Calculated properties

- parallel bilayer of Bi2SeTe2 in AbCaB AbCaB stacking, bottom-up stacking notation, uppercase anions: optB86b-vdW (remark: not checked against measurements; sensitive to the choice of valence shells) energy relative to AbCaB CaBcA stacking 31.37 meV per unit cell, interlayer spacing between the facing atomic planes 3.130 Å